Simulation summary

* ZrTi3Si4 (Pm), neutral Ti vacancy (site 3 of 3), 32-atom cell, from the pure elements: PET-OMat-S (machine-learned potential) defect formation energy 3.20 eV
* trigonal ZnHg2S2Se(11-20) slab (P3m1), film 4.2 angstroms in thickness: DFT-LDA electron affinity 4.35 eV
* rhombohedral Al3GaZn2O8 (R-3m), neutral O vacancy (next to 2 Al, 1 Ga and 1 Zn), 28-atom simulation cell: DFT (PBEsol) mean outward shift of the defect site's first shell of neighbours -0.095 Å, largest shift of a host atom 0.368 Å
* zincblende ZnS, As substituting for S, 1 in every 16 substituted: MACE-MPA-0 (machine-learned potential) substitution energy 2.05 eV